Calculated properties

crystal, space group, system, theory, result
InAl2Sb3, P3m1, -, SevenNet-l3i5 (machine-learned potential), cell volume per atom 32.3 Å³ per atom
ordered WS1.5Te0.5, P3m1, -, GW (G0W0 from PBE), calculated minimum direct energy gap 1.560 eV
HfTiS4, -, "sheet, +1% biaxial strain in its plane", PBE, electron affinity (EA) 5.64 eV
Tl3SbTe3, R3m, -, PBE, formation energy per atom -0.22 eV per atom